Simulation summary

According to DFT (r2SCAN), plutonium tribromide (space group P6_3/m) has a largest local magnetic moment (spin contribution) of 5.042 μB.
At the DFT (r2SCAN) level, a (010) film of Mn2Ag2AlS6 (about 10 Å thick (on the ordered crystal's own axes), with Se for the outermost S) shows a largest local magnetic moment (spin contribution) of 3.285 μB.
At the HLE16 level, a neutral As vacancy (site 4 of 7) in Al6BAs7 (space group R3m) (56-atom cell) shows a largest local magnetic moment (spin contribution) of 0.105 μB.
According to DFT (PBEsol), monoclinic Ba2CoSi2O7 has a largest local magnetic moment (spin contribution) of 2.422 μB.
According to DFT (PBEsol), PrAlH6 (space group R-3m) has a largest local magnetic moment (spin contribution) of 1.836 μB.
According to DFT (PBEsol), Cl_O in Cs3 F3 Mo1 O3 (space group R3) (1 in 9) (remark: doubtful: differences from other cells or methods may come from unequal k-meshes, smearings or other settings) has a largest local magnetic moment (spin contribution) of 0.474 μB.
According to TASK, the (11-20) surface of Ta2VO6 (space group P-31m) (5.2 Å film) has a largest local magnetic moment (spin contribution) of 2.239 μB.
According to rev-vdW-DF2+U, Mn1 Pt1 Se4 (space group C2/m) (remark: not the ground state) has a largest local magnetic moment (spin contribution) of 3.966 μB.